Simulation summary

1. Hf2CuAs3 in P-4m2: DFT-r2SCAN electric field gradient V_zz at Hf 9.07 ×10²¹ V/m², Hf quadrupolar asymmetry parameter η_Q 0.38, magnitude of e²qQ/h at the Hf site 739 MHz, highest NQR transition frequency for Hf 156 MHz, electric field gradient V_zz at Cu 5.16 ×10²¹ V/m², Cu quadrupolar asymmetry parameter η_Q 0.00
2. triclinic bismuth iron titanium oxide (Bi2FeTiO6) in P1, #1: r2SCAN+U average Bader charge of Bi 1.95 e, average Bader charge of Fe 1.47 e, average Bader charge of Ti 2.34 e, average Bader charge of O -1.29 e
3. GdCo2B2 in I4/mmm: DFT-r2SCAN distance between the nearest cobalt and boron atoms 1.98 Å, distance between the nearest gadolinium and boron atoms 2.92 Å
4. orthorhombic lanthanum titanium oxide (La3Ti4O12) in Pnma, #62: r2SCAN+U distance to the convex hull 11 meV per atom, ρ_calc 5.65 g cm⁻³
5. orthorhombic strontium tantalum oxide (SrTaO3) in Pnma, #62: DFT-r2SCAN shear modulus 74.9 GPa, E 198 GPa, Poisson's ratio 0.32, ρ_calc 8.06 g cm⁻³, bulk modulus −V(∂P/∂V) 182 GPa, universal anisotropic index 0.36
6. tetragonal TiCoPt2 intermetallic in P4/mmm, #123: DFT-r2SCAN net magnetic moment μ 0.00 Bohr magnetons per atom
7. orthorhombic strontium aluminum tantalum oxide (Sr4AlTaO8) in Cmmm, #65: DFT-r2SCAN n(Al 3p) per atom summed over filled states 0.6, VBM-referenced center of mass of the occupied Al 3p partial DOS -3.78 eV, n(Ta 5d) per atom summed over filled states 2.4, VBM-referenced center of mass of the occupied Ta 5d partial DOS -4.09 eV, n(O 2p) per atom summed over filled states 5.2, VBM-referenced center of mass of the occupied O 2p partial DOS -2.14 eV
8. Mo2SiP in Imm2: DFT-r2SCAN optical reflectivity R at 450 nm 53 %, optical reflectivity R at 550 nm 47 %, optical reflectivity R at 633 nm 46 %, optical reflectivity R at 650 nm 47 %
9. monoclinic monocalcium silicate in C2/c, #15: r2SCAN shifted to the HSE06 gap static refractive index n(0) 1.66, ion-clamped dielectric constant 2.74, n(589 nm) 1.67, Δn(λ → ∞) 0.039, birefringence at a wavelength of 589 nm 0.040, reciprocal dispersive power 68; vs expt.: CaSiO3 (wollastonite, P-1): refractive index 1.63 (at 589 nm), size of the birefringence 0.0135 (single crystal, average value for the natural mineral)
10. Tb(NO3)3 in P21/c: DFT-HSE06 (remark: 4f levels left out) calculated smallest direct gap 5.35 eV
11. tetragonal titanium aluminum germanide (Ti4AlGe7) in I-4m2, #119: DFT-r2SCAN average imaginary part of the interband relative permittivity (800–2500 nm) 35
12. tetragonal hafnium gold silicide (Hf2AuSi2) in P4/mbm, #127: DFT-r2SCAN ε_2 at 3 eV excluding the intraband (Drude) term 17, ε_2 at 5 eV excluding the intraband (Drude) term 11